Ir (space group Fm3̄m, no. 225), iodine atoms randomly occupying iridium lattice sites, concentration of 5.8 per 100 host sites by GGA-PBEsol -> typical I–I NN distance 3.54 angstrom, typical interatomic distance from iodine to the closest iridium atom 2.69 angstrom, typical Ir–Ir NN distance 2.68 angstrom